DFT results

HSE06 run on o-HfO2 (space group Pca2_1), substitutional Sr on the Hf site adjacent to substitutional Sr on the Hf site (Sr_Hf–Sr_Hf), charge -1, spin 1/2, about C1 symmetry, nucleus: Hf with 7 O at 2.01 to 2.29 Å, 2.09 Å from the atom with the most spin (remark: the electron may be partly the host's own; the isotropic part lacks core polarization) finished: isotropic ¹⁷⁷Hf hyperfine coupling a = -24.3 MHz, axial ¹⁷⁷Hf hyperfine coupling b (A∥ = a + 2b) = -0.90 MHz
DD-PBE0 on HSE06 geometries run on ZrHfO4 (space group Pc), substitutional Y on the Zr site adjacent to substitutional N on the O site (Y_Zr–N_O), polar orthorhombic phase, Hf and Zr in alternate (001) planes, charge +1, spin 1/2, on the O site with 2 Hf and 1 Zr at a mean 2.11 Å, about C1 symmetry, nucleus: Hf with 6 O at 2.01 to 2.20 Å and 1 N at 2.16 Å, 2.16 Å from the atom with the most spin (remark: the isotropic part lacks core polarization) finished: isotropic ¹⁷⁷Hf hyperfine coupling a = -11.5 MHz, axial ¹⁷⁷Hf hyperfine coupling b (A∥ = a + 2b) = 0.45 MHz